First-principles data

Measurements on CdS (phase not stated) at ambient pressure find an electron mass of 0.21 m_e (averaged effective mass). Within GLLB-SC, hexagonal cadmium monosulfide (CdS) in P6_3mc, hexagonal (P = 4.5 GPa) is found to have a conduction-band effective mass of 0.17 m_0.
B4 magnesium monoxide (constrained to the ZnO lattice) was studied in DFT (PBEsol), where its conduction-band effective mass equals 0.34 m_0.
Within r2SCAN+D3(BJ), tetragonal Zr3La2Na2O10 in I4/mmm, tetragonal is found to have a conduction-band effective mass of 1.14 m_0.
Within SCAN, rhombohedral ordered Hf0.5Zr0.5O2 in R-3m, rhombohedral (P = 3 GPa) is found to have a conduction-band effective mass of 0.92 m_0.
Within DFT (PBEsol), GaAl4P5 in R3m (+3% biaxial strain in the (0001) plane) is found to have a conduction-band effective mass of 0.34 m_0.
tetragonal ordered Mg0.75Zn0.25Se in P4/mmm, tetragonal was studied in DFT-LDA (remark: doubtful: the gap is so narrow that the bands may be inverted), where its conduction-band effective mass equals 0.24 m_0.
Within DFT (PBEsol), monoclinic Zn6S2Se3Te in Cm, monoclinic is found to have a conduction-band effective mass of 0.11 m_0.
monoclinic GeSi2N4 in P2_1/m, monoclinic (+1% isotropic strain within the (001) plane) was studied in DFT-LDA, where its conduction-band effective mass equals 0.48 m_0.